DFT results

At the HSE06 hybrid DFT level, a (001)-oriented surface of GeSi3 in No. 59 (5.5 Å film with H-terminated surfaces) shows a calculated energy band gap of 2.71 eV.
According to r2SCAN meta-GGA, TaTi in No. 123 has a calculated energy band gap of 0.00 eV.